corundum (Al2O3), Ga_Al–Cl_O center, charge +2, spin 1/2, about C1 symmetry, nucleus: O with 3 Al at 1.87 to 2.04 Å and 1 Ga at 2.11 Å, 2.64 Å from the atom with the most spin by PBEsol on HSE06 geometries (remark: the sign means little, as η is near 1) => quadrupole coupling eQVzz/h of ¹⁷O 1.80 MHz
ZrHfO4 (space group Pc), W_Hf–Al_Zr center, polar orthorhombic phase, Hf and Zr in alternate (001) planes, charge -2, spin 3/2, about C1 symmetry, nucleus: O with 1 Hf at 2.03 Å and 2 Zr at 2.03 to 2.14 Å, 2.89 Å from the atom with the most spin by PBEsol on HSE06 geometries (remark: the sign means little, as η is near 1) => quadrupole coupling eQVzz/h of ¹⁷O 0.78 MHz